Calculated properties

crystal & symmetry & method & result \\
\hline
Na2MgMn3Cl11 & Cm & r2SCAN+U & ρ$_{calc}$ 2.57 g/cc; energy relative to the most stable decomposition products 36 meV/atom \\
monoclinic Cr$_3$HO$_8$V & Pm, monoclinic & DFT-r2SCAN & ρ$_{calc}$ 4.75 g/cc; energy relative to the most stable decomposition products 39 meV/atom; atomisation energy per atom 5.31 eV per atom; D(E$_F$) 0.15 per eV per atom \\